DFT results

r²SCAN+rVV10 predicts that HfI4 adsorbed on a full inhibitor layer of acetylacetone (enol) (bound by Hacac + OH* → C5H7O2* + H2O; 3.3 per nm²) on amorphous HfO2 with 6.7 OH per nm² (1.19 nm² cell) (remark: not checked against measurements; one patch of a glass that a learned potential made; the adsorbed precursor has a lower state, perhaps behind a barrier) has an energy of molecular adsorption, with negative values meaning bound of -0.56 eV.
rev-vdW-DF2//r²SCAN+rVV10 predicts that MoO2Cl2 adsorbed on a full inhibitor layer of pyridine (bound by pyridine → C5H4N* + ½ H2; 4.7 per nm²), less one molecule per cell, on bare W(110) (1.48 nm² cell) (remark: not checked against measurements; it binds more strongly between the inhibitors; the adsorbed precursor has a lower state, perhaps behind a barrier; the inhibitors move aside, over an unknown barrier) has an energy of molecular adsorption, with negative values meaning bound of -2.27 eV.
HSE06-D3(BJ)//r²SCAN+rVV10 gives MoCl5 adsorbed on a full inhibitor layer of tris(dimethylamino)(methyl)silane (bound by SiMe(NMe2)3 + H* → SiC5H15N2* + C2H7N; 1.4 per nm²) on amorphous SiO2 with 4.1 OH/nm² (slab cell with a surface area of 1.45 nm²) (remark: not checked against measurements; its electronic state is in doubt; one patch of a glass that a learned potential made; the adsorbed precursor is ionized, so this holds only at about one per cell; the slab has a lower form) an energy of molecular adsorption, with negative values meaning bound of -0.73 eV.
HSE06-D3(BJ)//r²SCAN+rVV10 predicts that HfCl4 adsorbed on a full inhibitor layer of bis(dimethylamino)dimethylsilane (bound by SiMe2(NMe2)2 + H* → SiC4H12N* + C2H7N; 2.0 per nm²), less one molecule per cell, on amorphous TiO2 with 4.1 OH per nm² (1.46 nm² cell) (remark: not checked against measurements; includes a rearrangement of the surface; one patch of a glass that a learned potential made) has an energy of molecular adsorption, with negative values meaning bound of -2.05 eV.